CCHCC on Rh(211) by rev-vdW-DF2 => minimum adsorbate–surface C–Rh distance 2.03 angstrom, maximum C-C bond length within the adsorbate 1.50 angstrom, d_C–H of the adsorbed species 1.10 angstrom
process e⁻ + B(SH)3 → B(SH)2 + SH⁻ (dissociative attachment, gas phase) by CCSD(T)//ωB97X-D3(BJ) (remark: not checked against measurements) => minimum energy thermochemically required for the reaction at 0 K 2.03 eV
Cl_i defect in amorphous In-Ga-Zn oxide, cation ratio In:Ga:Zn = 1:1:4, mean over sites, Fermi level at the conduction band minimum, against ½Cl2 by DFT (r2SCAN) (remark: a learned potential made the glass; not checked against measurements) => formation energy in charge state -1 -1.28 eV
Si(110) covered with adsorbed hydrogen, reaction GaCH3(g) + H* → GaH(CH3)* (insertion in a surface bond) at a surface Si atom, 1.25 nm² cell by rev-vdW-DF2//r2SCAN+rVV10 (remark: not checked against measurements) => E_a (from the adsorbed state) 0.55 eV, E(TS) − E(separated reactants) 0.23 eV, E_a (reverse) 1.33 eV, effective barrier (largest climb from any state to a later one along the reaction path) 0.55 eV
tetragonal Mo2N (dimolybdenum nitride) (space group I4_1/amd), titanium diffusion by exchange with a vacancy, on Mo's site, paired with a vacancy of Mo by RPBE on r2SCAN geometries (remark: the same calculation in r2SCAN missed its lab check; the host's order may not be its lowest; the perfect host can distort, which makes this less sure; the ideal crystal is unstable in this method; may not be converged with the cell's size; a lower path may be missing) => activation energy for diffusion with a frozen-in vacancy concentration 2.75 eV
amorphous InGaZnO4 (cooled at 270 K/ps), O atom (bonded to 1 In, 1 Ga and 1 Zn; to 2 In, 1 Ga and 1 Zn without the defect; 1.81 Å from the defect) at interstitial H (charge -1; as a hydroxyl; nearest metals Ga at 2.4 Å, In at 2.5 Å, Zn at 2.5 Å, In at 2.8 Å and In at 2.8 Å) by DFT (r2SCAN) (remark: not checked against measurements; a learned potential made the glass; metals trap two of the electrons, and in HSE06 such forms are almost never as stable as charge +1; includes a lasting rearrangement of the glass; without the cell's charged background, about 0.2 eV higher per unit of positive charge; with the core hole its sign may differ) => O 1s binding energy shift in the initial-state approximation, relative to the O mean in the pristine film -0.18 eV, defect-induced initial-state shift in the O 1s binding energy of the same atom -0.56 eV
dimerized Ge(100)-(2×1) with one terminal Ge-H bond per dimer atom, etch step (*Ge)2(*GeH)GeF + HF(g) + NH3(g) → (*Ge)(*GeH)GeF2 + *GeH + NH3(g) (HF breaking the Ge-Ge back bond, with NH3 as the proton's relay), 1.28 nm² cell by HSE06-D3(BJ)//r2SCAN+rVV10 (remark: not checked against measurements) => co-adsorption energy of the two reactant molecules (negative if bound) -1.12 eV, ΣE(isolated products) − ΣE(isolated reactants) 0.21 eV, ΔE (separated reactants → adsorbed products) -0.12 eV, desorption energy of the gas-phase product 0.33 eV
OH-terminated α-cristobalite SiO2(101) with 4.9 single Si-OH groups per nm², band of the symmetric N-C stretch of CH3 bonded to N (mixed with the rock of CH3 bonded to N; one mode per cell) at the reacting site after the step O-H* + SiMe2(NMe2)2 → O-SiMe2(NMe2)* + HNMe2, 1.6 nm² cell by rev-vdW-DF2 (remark: such values missed their lab check in r2SCAN+rVV10; the product may have lower forms) => harmonic wavenumber 922 cm⁻¹